Simulation summary

| Crystal | Symmetry | measured | Theory | E_f [eV/atom] |
|---|---|---|---|---|
| SrCo₂GeO₆ | C2/m | - | r2SCAN+U | -1.93 |
| Y₂Mn₂Te₅ | C2/m | - | r2SCAN+rVV10 | -1.13 |
| ThFe₂GaC | Cmcm | - | DFT-r2SCAN | -0.29 |
| Ba₈Y₄CuW₃O₂₄ | I4/mmm | - | r2SCAN+U | -3.08 |
| WSbO₅ | C2/c | - | r2SCAN+rVV10 | -1.95 |
| In₅Si₂ | P3m1 | - | DFT-r2SCAN | 0.01 |
| BiRu3O9 | P3c1 | - | r2SCAN+rVV10 | -1.02 |
| CuZr₂MoN₄ | P1 | - | DFT-r2SCAN | -1.13 |
| V₂AsSe | P6̄m2 | - | r2SCAN+rVV10 | -0.80 |
| CoFeSe₃ | C2/m | - | r2SCAN+rVV10 | -0.33 |
| SnSe₇ | P1 | - | r2SCAN+rVV10 | -0.13 |
| Cs₃SI | Cmcm | - | DFT-r2SCAN | -1.40 |
| Ag₄ZnS₃ | P2₁ | - | r2SCAN+rVV10 | -0.27 |
| AlCrO₄F | P4₁2₁2 | - | r2SCAN+rVV10 | -2.53 |
| lithium metaborate | Pna2₁ | LiBO2 (P21/c): formation enthalpy = -1032.2 kJ/mol (298.15 K) | PBE0 | -2.49 |
| Zr₅GaBi | P6̄ | - | DFT-r2SCAN | -0.40 |
| ZnTa₂N₄ | Pnma | - | DFT-r2SCAN | -0.92 |
| trititanium pentoxide | C2 | Ti3O5 (monoclinic, C2/m): formation enthalpy = -2459.1 kJ/mol (298 K) | r2SCAN+U | -3.21 |
| AgGaNb₂S₅ | Pm | - | r2SCAN+rVV10 | -0.95 |
| ScC3Bi4 | P3m1 | - | r2SCAN+rVV10 | -0.11 |
| Tl₃In₂O₅(OH)₅ | Pm | - | r2SCAN+rVV10 | -1.21 |
| SrAl₃Ge₂ | P2/m | - | DFT-r2SCAN | -0.36 |
| Ni2TiS4 | C2/m | - | DFT-r2SCAN | -0.89 |
| Ca₃MgFe₄(CO₃)₁₀ | P1 | - | r2SCAN+U | -1.91 |
| Zr6MnRu3Al2O2 | Imm2 | - | DFT-r2SCAN | -1.28 |
| TaVGe₂ | Cmcm | - | DFT-r2SCAN | -0.13 |
| K4LiSn2N3 | P1 | - | DFT-r2SCAN | -0.22 |
| AlPON₂ | C2/c | - | DFT-r2SCAN | -1.59 |
| Ba₃O₂(O₂) | C2/m | - | DFT-r2SCAN | -2.46 |
| Ge₂SiP₄ | R3̄ | - | r2SCAN+rVV10 | -0.05 |
| Sr4CoN3 | I4/mmm | - | DFT-r2SCAN | -0.62 |
| Ag₄Se | P6̄ | - | r2SCAN+rVV10 | 0.09 |